{"compound": "In2Ga5PSb6", "space_group": "R3m, No. 160", "system": "at 0.5 GPa", "method": "PET-OMAD-S (machine-learned potential)", "volume [Å³ per atom]": 29}